Simulation summary

trigonal Y3Sc2AlN6 (P3m1), neutral vacancy on the nitrogen sublattice (site 5 of 6), 36-atom cell, from the pure elements
functional: MACE-MPA-0 (machine-learned potential)
defect formation energy: 3.0 eV

rhombohedral Ba2N (R-3m), neutral vacancy on the nitrogen sublattice, 36-atom cell, Ba-rich
functional: PET-OMat-S (machine-learned potential)
defect formation energy: 0.5 eV

LiSrN (P42/mmc), neutral N vacancy, 24-atom cell, from the pure elements
functional: PBE+D3
remark: doubtful: it includes the strain energy of another functional's geometry
defect formation energy: 2.6 eV

cubic Sr2Ta2O7 (Fd-3m), neutral vacancy on the oxygen sublattice (next to 4 Sr), 44-atom cell, from the pure elements
functional: DFT (PBE)
defect formation energy: 5.4 eV

hexagonal TiNbCN (P-6m2), neutral vacancy on the nitrogen sublattice (next to 1 Nb and 4 Ti), 36-atom cell, from the pure elements
functional: r²SCAN+rVV10
defect formation energy: 3.6 eV

hexagonal Ta4MnS8 (P6_3/mmc), neutral vacancy on the tantalum sublattice (site 2 of 2), 26-atom cell, from the pure elements
functional: WC
remark: doubtful: it includes the strain energy of another functional's geometry
defect formation energy: 5.1 eV

rhombohedral Sb2Se2Te (R3m), neutral antimony-on-selenium antisite defect (3-fold site), 35-atom cell, from the pure elements
functional: optB88-vdW
remark: doubtful: it includes the strain energy of another functional's geometry
defect formation energy: 1.1 eV

hexagonal WMoTe4 (P-6m2), neutral interstitial tellurium, under -1.5% of biaxial strain in the (0001) plane, 24-atom cell, from the pure elements
functional: PET-OMAD-S (machine-learned potential)
remark: doubtful: it includes the strain energy of another functional's geometry
defect formation energy: 3.1 eV

rhombohedral BaPtZnGa (R3m), neutral gallium-on-platinum antisite defect, 32-atom cell, from the pure elements
functional: DFT (PBE)
remark: doubtful: it includes the strain energy of another functional's geometry
defect formation energy: 1.5 eV

hexagonal HCdOCl (P6_3mc), neutral interstitial cadmium, 32-atom cell, from the pure elements
functional: RPBE
remark: doubtful: it includes the strain energy of another functional's geometry
defect formation energy: 3.1 eV

GaAl3O6 (R3), neutral Ga-on-Al antisite (site 2 of 3), 40-atom cell, from the pure elements
functional: MACE-MPA-0+D3(BJ) (machine-learned potential)
defect formation energy: 3.1 eV

rhombohedral CdSnPAs (R3m), neutral vacancy on the cadmium sublattice, 28-atom cell, from the pure elements
functional: MACE-MPA-0 (machine-learned potential)
defect formation energy: 1.2 eV

hexagonal RbNiCl3 (P6_3/mmc), neutral vacancy on the rubidium sublattice, 30-atom cell, from the pure elements
functional: DFT (PBEsol)
remark: doubtful: it includes the strain energy of another functional's geometry
defect formation energy: 4.5 eV

Hf3TiS8 (P2/m), neutral Ti interstitial, 24-atom cell, from the pure elements
functional: r2SCAN meta-GGA
remark: doubtful: it includes the strain energy of another functional's geometry
defect formation energy: -2.0 eV

rhombohedral CoPtSi4 (R-3m), neutral interstitial platinum, 24-atom cell, from the pure elements
functional: DFT (PBEsol)
defect formation energy: 2.1 eV

zinc-blende InSb (F-43m), neutral In vacancy, 32-atom cell, In-rich
functional: SevenNet-l3i5+D3(BJ) (machine-learned potential)
defect formation energy: 0.9 eV

tetragonal Ti2Mo2CN (I-4m2), neutral vacancy on the nitrogen sublattice, 30-atom cell, from the pure elements
functional: PET-OMat-S (machine-learned potential)
defect formation energy: 3.1 eV

tetragonal AgO (P4_2/mmc), neutral hydrogen in an interstitial position, 32-atom cell, O-rich
functional: DFT (PBEsol)
defect formation energy: 1.6 eV

rhombohedral Ca3La3Pb2 (R-3m), neutral vacancy on the lead sublattice (site 2 of 2), 32-atom cell, from the pure elements
functional: PBE+D3
remark: doubtful: it includes the strain energy of another functional's geometry
defect formation energy: 3.5 eV

hexagonal Ba3Sr (P6_3/mmc), neutral hydrogen in an interstitial position, 24-atom cell, Sr-rich
functional: PET-OMat-S (machine-learned potential)
defect formation energy: -0.6 eV

tetragonal PaIr3 (P4/mmm), neutral iridium-on-protactinium antisite defect, under +2.4% of biaxial strain in the (001) plane, 32-atom cell, Ir-rich
functional: AM05
remark: doubtful: it includes the strain energy of another functional's geometry
defect formation energy: 2.9 eV

trigonal Ga4Se3S (P3m1), neutral selenium-on-sulfur antisite defect, 32-atom cell, from the pure elements
functional: MACE-MPA-0+D3(BJ) (machine-learned potential)
defect formation energy: 0.2 eV

rhombohedral Ti7WC4 (R3m), neutral interstitial carbon, 24-atom cell, from the pure elements
functional: DFT (PBEsol)
defect formation energy: -2.1 eV

tetragonal HfZr3O8 (P-42m), neutral vacancy on the zirconium sublattice (site 1 of 2), 24-atom cell, from the pure elements
functional: MACE-MPA-0 (machine-learned potential)
defect formation energy: 15.4 eV